Computed values

Na₂Mn₃F₁₂ in P2 by r2SCAN+U => mean atomic volume 13 Å3/atom